Computed values

At the DFT-r2SCAN level, the (100) surface of MnCo (space group Pm-3m) shows a surface formation energy of 2.3 J m-2.
According to r2SCAN+rVV10, a (201̄) slab of PSe (space group P2₁/c) has a surface formation energy of 0.1 J m-2.
At the r2SCAN+rVV10 level, a (111̄) slab of SmHgW₂O₈ (space group P1̄) shows a surface formation energy of 0.6 J m-2.
According to r2SCAN+rVV10, the (021) surface of K3Cu5Se5 (space group C2221) (remark: perhaps lowered by a distortion) has a surface formation energy of 0.4 J m-2.
According to DFT-r2SCAN, a (111) slab of FeCoPt₂ (space group P4/mmm) has a surface formation energy of 2.0 J m-2.
According to DFT-r2SCAN, the (110) surface of HoNiZnSi2 (space group I-4m2) (no spin) has a surface formation energy of 1.7 J m-2.
According to DFT-PBEsol, a (202̄1) slab of RhSn (space group P6̄2m) has a surface formation energy of 1.5 J m-2.
At the DFT-r2SCAN level, a (011̄2) slab of strontium titanium oxide (SrTiO₃) (space group R3c) (remark: may be polar) shows a surface formation energy of 1.3 J m-2.
According to r2SCAN+rVV10, a (111) slab of tetrafluoromethane (CF₄) (space group I4̄3m) has a surface formation energy of 0.1 J m-2.
At the r2SCAN+rVV10 level, a (213̄0) slab of InSnBi (space group P6₃/mmc) shows a surface formation energy of 0.5 J m-2.
At the DFT-r2SCAN level, the (112) surface of Mg4Pt3H4 (space group I4/mmm) shows a surface formation energy of 1.0 J m-2.
According to r2SCAN+rVV10, a (112̄6) slab of NaCuS (space group R3m) has a surface formation energy of 0.4 J m-2.
At the DFT-r2SCAN level, a (102) slab of Rb₃Te (space group Pnma) shows a surface formation energy of 0.1 J m-2.
According to DFT-PBEsol, the (010) surface of MgPtBe2 (space group Cmcm) has a surface formation energy of 1.1 J m-2.
According to DFT-PBEsol, a (111) slab of Ra₈Hg₄Sn₃Bi (space group Pm3̄m) has a surface formation energy of 0.4 J m-2.
According to DFT-r2SCAN, a (011) slab of orthorhombic platinum monosilicide (space group Pnma) has a surface formation energy of 1.2 J m-2.
According to r2SCAN+rVV10, a (001) slab of Rb₆PdGe₄Cl₂₄ (space group C2/m) has a surface formation energy of 0.1 J m-2.
At the DFT-r2SCAN level, the (041) surface of Pt5Si3 (space group Pbam) shows a surface formation energy of 1.1 J m-2.
According to DFT-r2SCAN, a (010) slab of Be₃SiAs₂Se₂ (space group Pmc2₁) has a surface formation energy of 0.5 J m-2.
At the DFT-r2SCAN level, a (110) slab of PZT 75/25 (Pb₄Zr₃TiO₁₂) (space group P2₁) shows a surface formation energy of 1.1 J m-2.
At the DFT-r2SCAN level, a (011̄2) slab of Rb₃KLi₂Fe₂F₁₂ (space group R3m) (same orientation, cut at a different position) shows a surface formation energy of 0.4 J m-2.
At the DFT-r2SCAN level, a (011̄2) slab of Li₃BaYMg₂Sb₄ (space group P3m1) shows a surface formation energy of 0.5 J m-2.
At the DFT-r2SCAN level, a (001) slab of Sc₄BS₃ (space group I4/mmm) shows a surface formation energy of 0.9 J m-2.
According to r2SCAN+rVV10, a (010) slab of InGa₂S₃ (space group Pnnm) has a surface formation energy of 0.6 J m-2.